DFT results

According to OFR2, a neutral La vacancy in LaPtCu4 (F-43m) (24-atom cell) has a near-Fermi-level density of states (DOS, window half-width ≈ 0.4 eV) of 0.403 states/eV per atom.

At the LDA (VWN) level, AlB2-type titanium diboride shows a near-Fermi-level density of states (DOS, window half-width ≈ 0.4 eV) of 0.143 states/eV per atom.

According to LDA, Al2AgSc2 (P4/mbm) has a near-Fermi-level density of states (DOS, window half-width ≈ 0.4 eV) of 0.735 states/eV per atom.

According to LDA, a neutral H interstitial (H_i) in Ti2Si (P31m) (calculated in a cell of 27 atoms) has a near-Fermi-level density of states (DOS, window half-width ≈ 0.4 eV) of 0.670 states/eV per atom.

At the r2SCAN level, the neutral Al vacancy (V_Al) (site 4 of 5) in Al7AgLa2 (P4mm) (calculated in a cell of 40 atoms) shows a near-Fermi-level density of states (DOS, window half-width ≈ 0.4 eV) of 0.319 states/eV per atom.

At the rVV10 level, a neutral W-on-Mo antisite (W_Mo) in Mo2TiWS8 (Imm2) (calculated in a cell of 24 atoms) shows a near-Fermi-level density of states (DOS, window half-width ≈ 0.4 eV) of 0.307 states/eV per atom.

According to r2SCAN, chromium aluminum carbide MAX phase has a near-Fermi-level density of states (DOS, window half-width ≈ 0.4 eV) of 0.778 states/eV per atom.

According to r2SCAN, substitutional Tl on the In site (Tl_In) in InLa3Mg2 (C2/m) (on 1 of 4 sublattice sites) has a near-Fermi-level density of states (DOS, window half-width ≈ 0.4 eV) of 0.922 states/eV per atom.

At the HSE06 level, Pb substituting for Mg in Mg2Pt3Si (R-3m) (1 in 8) shows a near-Fermi-level density of states (DOS, window half-width ≈ 0.4 eV) of 0.255 states/eV per atom.

According to r2SCAN, Ni3Pd3Co (Imm2) has a near-Fermi-level density of states (DOS, window half-width ≈ 0.4 eV) of 0.995 states/eV per atom, a spin polarization around the Fermi energy of -74.49 % and a maximum local spin moment of 2.161 Bohr magnetons.

According to PBEsol, a neutral B-on-Ge antisite (B_Ge) in Ir3Sc3BGe2 (P31m) (calculated in a cell of 27 atoms) has a near-Fermi-level density of states (DOS, window half-width ≈ 0.4 eV) of 0.335 states/eV per atom.

According to HISS, Ge14Sb2Se19 (R3) (far pair) has a near-Fermi-level density of states (DOS, window half-width ≈ 0.4 eV) of 0.242 states/eV per atom.

At the LDA level, In3Au2PtSc3 (P31m) shows a near-Fermi-level density of states (DOS, window half-width ≈ 0.4 eV) of 0.496 states/eV per atom.

According to WC, a neutral Pt-on-Ga antisite (site 2 of 2) in MgPt12Ga3 (P4/mmm) (32-atom cell) has a near-Fermi-level density of states (DOS, window half-width ≈ 0.4 eV) of 0.775 states/eV per atom.

At the HSE06 level, the neutral C vacancy (V_C) in ScLaC (Pmmn) (calculated in a cell of 36 atoms) (remark: doubtful: the average over energy may be far from the value at the Fermi level itself, and can even change the other way) shows a near-Fermi-level density of states (DOS, window half-width ≈ 0.4 eV) of 0.607 states/eV per atom.

According to PBEsol, substitutional Zn on the Sn site (Zn_Sn) (site 3 of 3) in Sn6InAu5 (P-3m1) (on 1 of 18 sublattice sites) has a near-Fermi-level density of states (DOS, window half-width ≈ 0.4 eV) of 0.397 states/eV per atom.

According to HSE06, a neutral P vacancy in Zr4GaPN2 (P-6m2) (32-atom cell) has a near-Fermi-level density of states (DOS, window half-width ≈ 0.4 eV) of 0.287 states/eV per atom.

According to optB88-vdW, the neutral Te vacancy (V_Te) (site 1 of 2) in Pd3RhTe6 (R3) (calculated in a cell of 30 atoms) has a near-Fermi-level density of states (DOS, window half-width ≈ 0.4 eV) of 0.570 states/eV per atom.

At the HSE06 level, the neutral Pt vacancy (V_Pt) in D019 PtCo3 (calculated in a cell of 24 atoms) (remark: doubtful: the run may have ended in a false, metastable or unconverged electronic or spin state) shows a near-Fermi-level density of states (DOS, window half-width ≈ 0.4 eV) of 0.338 states/eV per atom, a spin polarization around the Fermi energy of -43.98 %, a total magnetic moment per cell of 38.57 Bohr magnetons and a maximum local spin moment of 2.230 Bohr magnetons.

According to LDA, substitutional Se on the As site (Se_As) in Sc4AsSb3 (Cmmm) (on 1 of 4 sublattice sites) has a near-Fermi-level density of states (DOS, window half-width ≈ 0.4 eV) of 0.234 states/eV per atom.

According to WC, substitutional Pb on the Al site (Pb_Al) in Al4AuPt (P4/mmm) (on 1 of 16 sublattice sites) has a near-Fermi-level density of states (DOS, window half-width ≈ 0.4 eV) of 0.354 states/eV per atom.

According to PBEsol, HfCuSn (I4/mmm) has a near-Fermi-level density of states (DOS, window half-width ≈ 0.4 eV) of 0.375 states/eV per atom.

According to LDA, substitutional Nb on the Ta site (Nb_Ta) (site 2 of 2) in 6R-tantalum disulfide (on 1 of 8 sublattice sites) has a near-Fermi-level density of states (DOS, window half-width ≈ 0.4 eV) of 0.538 states/eV per atom.

According to PBEsol, Mg4SrGe3 (P4/mmm) has a near-Fermi-level density of states (DOS, window half-width ≈ 0.4 eV) of 0.201 states/eV per atom.